First-principles data

[PBEsol] NbAsSe5, Mo substituting for Nb in a sheet, 1 in 4: D(E) averaged from about 0.4 eV below to about 0.4 eV above E_F = 0.297 states/eV per atom
[r2SCAN] CaLa2CSn in P4/mmm, No. 123, neutral lanthanum self-interstitial, 30-atom simulation cell: D(E) averaged from about 0.4 eV below to about 0.4 eV above E_F = 0.407 states/eV per atom
[PBEsol] WCo2Ni in I-4m2, No. 119: D(E) averaged from about 0.4 eV below to about 0.4 eV above E_F = 1.046 states/eV per atom, spin polarisation of the electronic states near the Fermi level = -27.71 %, largest local spin magnetic moment μ_spin = 0.601 μ_B
[TPSS] Cr3Mo3Ge2 in R32: D(E) averaged from about 0.4 eV below to about 0.4 eV above E_F = 0.691 states/eV per atom